compound, space group, functional, net spin moment [μB/atom]
Ba4SrFeSb2O12, "Aea2, orthorhombic", r2SCAN+U, 0.00
K2BaHgSb2, "Pmc21, orthorhombic", r2SCAN+rVV10, 0.00
Ta4CoGe, Cmme, DFT-r2SCAN, 0.00
zinc blende InAs, -, r2SCAN+rVV10, 0.00
Eu2Ag7Zn2In8, C2/m, DFT-r2SCAN, 0.00
CuZn, "P213, cubic", DFT-r2SCAN, 0.00
Ti2GeO6, "Pnnm, orthorhombic", DFT-r2SCAN, 0.00
CrAlP, "I4mm, tetragonal", r2SCAN+rVV10, 0.00